HSE run on cubic Al3InAs4 (space group P-43m, No. 215), interstitial Mo atom, alloy with an ordered atomic arrangement (remark: a lower state may be missing; less sure for a partly filled d or f shell; this method missed its lab check) finished: trap level E_t − E_v (2+/+) = 0.47 eV, trap depth E_c − E_t (2+/+) = 1.68 eV, trap level E_t − E_v (+/0) = 1.08 eV, trap depth E_c − E_t (+/0) = 1.07 eV
r2SCAN with HSE06 band edges run on YAG (yttrium aluminium garnet), Pb atom occupying an Al lattice site, lattice site of multiplicity 16 and Wyckoff letter a, bonded to 6 O, bond lengths averaging 1.92 Å (remark: spin-orbit coupling matters here, and is left out; the host's gap may be too narrow; this method missed its lab check) finished: trap level E_t − E_v (+/-) = 3.75 eV, trap depth E_c − E_t (+/-) = 2.50 eV
DD-r2SCAN run on wurtzite aluminium nitride (space group P63mc, No. 186), Ca atom occupying an Al lattice site complexed with a Ge atom occupying an Al lattice site, lowest-energy structure taken separately for each charge (remark: not checked against measurements) finished: trap level E_t − E_v (+/0) = 1.23 eV, d(E_T − E_V)/dp, +1/0 level = 1 meV/GPa, pressure coefficient of E_C − ε(+1/0) = 42 meV/GPa
r2SCAN with HSE06 band edges run on fluorite calcium difluoride, Rh atom occupying a Ca lattice site (remark: less sure for a partly filled d or f shell; the host's gap may be too narrow) finished: trap level E_t − E_v (2+/+) = 2.06 eV, trap depth E_c − E_t (2+/+) = 7.38 eV, trap level E_t − E_v (+/0) = 3.32 eV, trap depth E_c − E_t (+/0) = 6.12 eV, trap level E_t − E_v (0/-) = 6.37 eV, trap depth E_c − E_t (0/-) = 3.07 eV
HISS run on c-elemental silicon, Ge at a substitutional site complexed with Pt at a substitutional site, N↑ − N↓ equivalent to 1 μB at q = +1 and 0 μB at q = 0 (remark: the spin is unsure; the pair isn't bound at some charges; this method missed its lab check) finished: trap level E_t − E_v (+/0) = 0.50 eV, trap depth E_c − E_t (+/0) = 0.92 eV
r2SCAN+rVV10 on r2SCAN geometries run on Ti atom inserted into amorphous Si4O5N2, mean over the most stable site of each cell (remark: not checked against measurements; a learned potential made the glass) finished: trap level E_t − E_v (+/0) = 2.01 eV
DD-r2SCAN run on zinc-blende CdTe (space group F-43m), Sb on Cd's site, net spin 0 μB at charge +1 and 1 μB at charge 0 finished: trap level E_t − E_v (+/0) = 1.41 eV, trap depth E_c − E_t (+/0) = 0.39 eV
HISS run on wurtzite gallium mononitride, Fe atom occupying a Ga lattice site complexed with the N vacancy, N↑ − N↓ equivalent to 5 μB at q = +1 and 4 μB at q = 0 (remark: this method missed its lab check) finished: trap level E_t − E_v (+/0) = 1.64 eV, trap depth E_c − E_t (+/0) = 2.42 eV